First-principles data

formula  space group  functional  result
C13H9AgN4O3  Cc, #9  DFT-HSE06  calculated direct band gap 2.73 eV; calculated band gap with SOC 2.66 eV
Cr3Zn2N  P4132, #213  DFT-r2SCAN  bulk elastic modulus 131 GPa
Hf2Zr3Co2  C2/m  DFT-r2SCAN  intraband plasma frequency 2.48 eV; r.m.s. Fermi speed 2.16 ×10⁵ m/s; interconnect figure of merit ρλ 18.5 ×10⁻¹⁶ Ω m²; min. plasma freq. 1.92 eV; largest principal value of ω_p 3.07 eV; product of bulk resistivity and mean free path (ρ_0λ) along the optimal axis 12.5 ×10⁻¹⁶ Ω m²
LaNiN3  Cmmm, #65  DFT-r2SCAN  DOS at E_F 0.12 per eV per atom
LaWBO6  P21, #4  DFT-r2SCAN  mean Bader basin volume V_Bader of La 17.6 Å^3; mean Bader basin volume V_Bader of W 10.4 Å^3; mean Bader basin volume V_Bader of B 1.4 Å^3; mean Bader basin volume V_Bader of O 14.3 Å^3
Rb2Os3TaO12  R-3m, #166  r²SCAN shifted to the HSE06 gap  refractive index at 589 nm (E ⊥ c) 2.71; refractive index along the c axis at 589 nm 2.30
MnPt7Si2  I4/mmm, #139  DFT-r2SCAN  shear modulus 77.8 GPa; Young's modulus E 209 GPa; ν 0.34; density ρ 16 g/cm^3; bulk modulus of elasticity 223 GPa; A^U 0.40
TlVPS5  C2/m, #12  DFT-r2SCAN  valence-band effective DOS at 300 K 7e+19 cm^-3; E(VB) − E(VB−1) in the spin channel of the valence-band maximum 0.58 eV; ΔE to VB top of opposite spin 0.72 eV
HfRhCu4  F-43m, #216  DFT-r2SCAN  avg. Bader charge (Hf) 1.73 e; avg. Bader charge (Rh) -0.78 e; avg. Bader charge (Cu) -0.24 e
TiNbCu  P21/m  DFT-r2SCAN  shortest Cu–Cu bond length 2.58 angstrom; minimum Ti–Cu interatomic distance 2.62 angstrom; shortest Nb–Nb bond length 2.63 angstrom
Nb12ZnIn3  Pmmm, #47  DFT-r2SCAN  mean Bader basin volume V_Bader of Nb 17.9 Å^3; mean Bader basin volume V_Bader of Zn 16.3 Å^3; mean Bader basin volume V_Bader of In 20.6 Å^3
CaPb(BO3)2  R-3  DFT-r2SCAN  avg. Bader charge (Ca) 1.66 e; avg. Bader charge (Pb) 2.25 e; avg. Bader charge (B) 2.41 e; avg. Bader charge (O) -1.46 e
MnSi4P4  P1, #1  DFT-r2SCAN  bulk elastic modulus 112 GPa
IrBiSb  P21/c  DFT-r2SCAN  absolute value of the nuclear quadrupole coupling constant of antimony 251 MHz; highest NQR transition frequency for Sb 72.0 MHz
Na2SiAs2  Ibam, #72  DFT-r2SCAN  minimum Si–As interatomic distance 2.37 angstrom; minimum Na–As interatomic distance 2.97 angstrom
AgIn5Ga2  Cmcm, #63  DFT-r2SCAN  ε_2 at 3 eV excluding the intraband (Drude) term 6.2; ε_2 at 5 eV excluding the intraband (Drude) term 1.6
MgRh2B2  Fddd, #70  DFT-r2SCAN  real permittivity ε′ at 633 nm 2.9; imaginary part of the dielectric constant at a wavelength of 633 nm 22
Sc2MgHfP4  P2/m  DFT-r2SCAN  unscreened Drude plasma energy 2.28 eV; lowest principal unscreened plasma frequency 2.21 eV; ħω of the lowest plasmon 18.00 eV; solar absorptance of an opaque sample 58 %; luminous transmittance T_lum for a 10 nm thin film 29 %; energy width ΔE of the hyperbolic window 0.00 eV
Ba2RhSbN  P4/mmm, #123  r²SCAN+rVV10  volume 27 Å3/atom
LaCuMg2Se4  Cmcm, #63  DFT-HSE06  calculated direct band gap 2.19 eV; calculated band gap with SOC 1.63 eV
Rb2FeF5  P4/mmm, #123  r²SCAN+U shifted to the HSE06 gap  absorption threshold for vertical transitions at α = 1 μm⁻¹ 5.80 eV; calculated absorption onset energy minus bandgap 0.92 eV; absorption threshold for vertical transitions at α = 10 μm⁻¹ 6.42 eV; optical absorption coefficient for vertical transitions at a wavelength of 589 nm 0.00 per μm; photovoltaic efficiency limit of a 0.5 μm film from direct optical transitions 0.0 %
Co2CrGe  P4/mmm  DFT-r2SCAN  absorption cross section per unit volume of a small sphere in water from 400 to 700 nm 8.2 μm²/μm³; absorption cross section per unit volume of a small sphere in water from 700 to 1350 nm 5.3 μm²/μm³
columbite-type NiV2O6  Pbcn, #60  r²SCAN+U  11 component of the elastic stiffness tensor in Voigt notation 267 GPa; 12 component of the elastic stiffness tensor in Voigt notation 116 GPa; 13 component of the elastic stiffness tensor in Voigt notation 118 GPa; 22 component of the elastic stiffness tensor in Voigt notation 247 GPa; 23 component of the elastic stiffness tensor in Voigt notation 125 GPa; 33 component of the elastic stiffness tensor in Voigt notation 286 GPa
Ca6PtZn5  Cmmm  DFT-r2SCAN  DOS at E_F 0.63 per eV per atom